Calculated properties

Within DFT (r2SCAN), γ-triphosphorus pentanitride is found to have a static ε_r of 9.6. In experiments on P3N5 (amorphous), the static permittivity is 4.4 (film, 298 K, plasma-deposited, independent of frequency). ordered ZnTe0.5Se0.5 (P3m1) was studied in r²SCAN and r²SCAN+rVV10, where its static ε_r equals 9.8. RbSmTe2 (R-3m) was studied in r²SCAN and r²SCAN+rVV10, where its static ε_r equals 12.2. Ag(C4H4N2)(NO2) (C2/c) was studied in r²SCAN and r²SCAN+rVV10, where its static ε_r equals 5.3. Within r²SCAN and r²SCAN+rVV10, AgCd2InS4 (Cm) is found to have a static ε_r of 9.7. Within DFT (r2SCAN), Ag2Mg2TeO6 (C2/m) is found to have a static ε_r of 6.8. Within DFT (r2SCAN), neodymium disulfide (P21/c) is found to have a static ε_r of 18.9. olivine iron phosphate was studied in r²SCAN+U and HSE06, where its static ε_r equals 9.9. Tl3AsO4 (P63) was studied in DFT (r2SCAN), where its static ε_r equals 12.1. Within DFT (r2SCAN), holmium aluminate perovskite is found to have a static ε_r of 16.0. bismuth tantalate (I41/a) was studied in DFT (r2SCAN), where its static ε_r equals 38.0. In the lab, BiTaO4 (phase not stated) shows a static permittivity of 43.5 (ceramic, at microwave frequency). KCd(NO2)3 (R3) was studied in DFT (r2SCAN), where its static ε_r equals 7.5. ordered Ba0.75Sr0.25O (Cmmm) was studied in DFT (r2SCAN), where its static ε_r equals 54.5. CaAgFeF6 (P42nm) was studied in r²SCAN+U and HSE06, where its static ε_r equals 7.0. Within DFT (r2SCAN), Ba3Zr2TiO9 (P-3m1) is found to have a static ε_r of 90.2. MoTe2 (P-6m2) was studied in r²SCAN and r²SCAN+rVV10, where its static ε_r equals 16.3. Measurements on MoTe2 (2H, P63/mmc) find a static permittivity of 22.3 (in the basal plane, infrared reflectivity).